Calculated properties

When SrSmFeO4 [Aem2, no. 39] is calculated with r2SCAN+U (remark: 4f moments left out), the largest atomic moment is 3.87 μB, the magnetisation is 0.00 T and the lead of parallel spins over the best other order is -220 meV per magnetic atom.
When Mo2MnFeB3 [Cmcm, no. 63] is calculated with r²SCAN, the largest atomic moment is 2.61 μB, the magnetisation is 0.03 T, the size of the spin polarisation at Fermi level is 4 % and the lead of parallel spins over the best other order is -115 meV per magnetic atom.